Formula  Symmetry  Case  Functional  Calculated band gap [eV]  lab value
tetragonal copper aluminum telluride  I-42d  -  WC  1.07  band gap 2.06 eV
orthorhombic Cd3 Hg1 Te4  Fmm2  +0.75% uniaxial strain along [110]  r2SCAN  0.69  Cd0.75Hg0.25Te (alloy, F-43m): optical gap 1.03 eV (film, electrodeposited, annealed at 300 C, optical absorption)
orthorhombic Ag1 Y1  Cmcm  -  HSE06  0.00  Ag1 Y1 (B2 (CsCl type), Pm-3m): band gap 0 eV (a metal, no gap)
La2Rh3Cd  R-3m  -  r2SCAN  0.00  -